First-principles data

compound, system, functional, remark, result
amorphous HfO2 with 6.7 OH groups/nm², "Cl atom (bonded to Zr) of intact adsorbed ZrCl4, adsorbate coverage of 0.84 per nm²", PBEsol ΔSCF on r²SCAN+rVV10 geometries, "not checked against measurements; one small patch, and a learned potential made the glass; a bond of the surface opens", Cl 2p3/2 core-electron binding energy shift (ΔCEBE) relative to Cl bound to Zr in an isolated ZrCl4 molecule -3.03 eV
clean W(110), "methoxo(methyl)bis(methylcyclopentadienyl)hafnium adsorbed on a full inhibitor layer of pyridine (bound by pyridine → C5H4N* + ½ H2; 4.7 per nm²), less one molecule per cell,, A = 1.48 nm² per cell", transition-state theory on r²SCAN+rVV10, not checked against measurements; the reference layer relaxed to a lower form; with estimated vibrations, "Arrhenius activation energy of molecular desorption at 250 °C 0.91 eV; log10 A (s⁻¹), molecular desorption, 250 °C 18.8; common logarithm of k_des in s⁻¹ for the molecularly adsorbed species leaving intact at 150 °C 7.9; common logarithm of k_des in s⁻¹ for the molecularly adsorbed species leaving intact at 250 °C 10.0; common logarithm of k_des in s⁻¹ for the molecularly adsorbed species leaving intact at 350 °C 11.4"